Computed values

rock-salt GaTe [Fm-3m], N substituting for Te, 1 in 16 | DFT-LDA | density of states N(E) averaged over approximately EF ± 0.4 eV: 0.387 states/eV per atom
CaPb2Br6 [C2/m] | rVV10 | me*: 0.52 mₑ
(10-10) PdNiIn3 surface [P-3m1], 11.5 Å film | DFT-LDA (remark: doubtful: it includes the strain energy of another functional's geometry) | specific surface energy: 1.6 J m-2
(1 1 0) Rb2TeO2F4 surface [C2/m], 15.6 Å film | DFT (PBEsol) | specific surface energy: 0.2 J m-2
LiAg3Cd2Ge2Se6Te2 [P1] | mBEEF | calculated energy gap: 0.5 eV
PtNiAl3 [P3m1] | HISS | density of states N(E) averaged over approximately EF ± 0.4 eV: 0.166 states/eV per atom
Pt2Ag3 [R-3m] | DFT (PBEsol) (remark: without LO-TO splitting) | top zone-centre optical mode: 184 1/cm
Nb2Mn3Rh [P6_3/mmc], ruthenium substitutional on rhodium, 1 in 6 | r2SCAN meta-GGA | substitution energy: 0.4 eV
Zr3Co2PdAl3 [P31m] | HSE06 hybrid DFT | density of states N(E) averaged over approximately EF ± 0.4 eV: 0.382 states/eV per atom
(0 0 1) Sc3Zn4Al2 surface [C2/m], 21.8 Å film | r2SCAN meta-GGA | specific surface energy: 1.2 J m-2
Sn4SbAs2 [I-42m], indium substitutional on antimony, 1 in 5 | mBEEF | density of states N(E) averaged over approximately EF ± 0.4 eV: 0.306 states/eV per atom
Ca3Pd [Pnma] | MACE-MPA-0 (machine-learned potential) | volume per atom: 32 A^3/atom
(0 1 0) Y2Rh2In surface [Immm], 5.8 Å film | SevenNet-l3i5 (machine-learned potential) | specific surface energy: 1.2 J m-2
TaTi3Cu6Ga2 [Cm] | HSE06 hybrid DFT | density of states N(E) averaged over approximately EF ± 0.4 eV: 0.407 states/eV per atom | DOS spin polarization near EF: -12.25 % | maximum local spin moment: 1.303 μB
AlB2-type ScB2 [P6/mmm], Pb substituting for Sc, 12.5% Pb | r2SCAN meta-GGA | density of states N(E) averaged over approximately EF ± 0.4 eV: 0.299 states/eV per atom
ScAgSe2 [P212121], (100) surface, 9.9 Å film | HSE06 hybrid DFT | specific surface energy: 0.5 J m-2
ZnSn3Te4 [P4/mmm] | r2SCAN meta-GGA | volume per atom: 30 A^3/atom
B1 CeSb, lead substitutional on antimony, 1 in 16 | rMS-RPBEl (remark: doubtful) | M_tot per cell: 13.69 μB
Cu2SiS3 [Imm2] | DFT-LDA (remark: doubtful: it includes the strain energy of another functional's geometry) | ΔHf: -0.5 eV per atom
Ca2Pb4Se3S3 [Pmmm] | PET-OMat-S (machine-learned potential) | shear modulus (VRH average): 26.36 GPa | aggregate Young's modulus Y (VRH): 66.97 GPa | maximum phonon frequency at Γ (simulation cell): 227.3 1/cm | νH: 0.270 | longitudinal wave velocity of the polycrystalline aggregate: 3.665 km s⁻¹ | aggregate shear-wave velocity VS: 2.056 km s⁻¹
Hf2VPd2Ni2As4 [Pm], In substituting for Pd (10-fold site), 1 in 6 | MACE-MPA-0 (machine-learned potential) | substitution energy: 1.8 eV
(1 0 0) Ti3Sn2N5 surface [C2/m], 10.0 Å film | DFT-LDA | WF: 4.1 eV
Ga2Al2NP3 [Pm], arsenic substitutional on nitrogen (next to 2 Al and 2 Ga), 1 in 4 | DFT (PBEsol) | substitution energy: 0.0 eV
TiTaC [R3m], neutral titanium-on-tantalum antisite (site 1 of 2), 24-atom cell, from the pure elements | r2SCAN meta-GGA | formation energy: -0.3 eV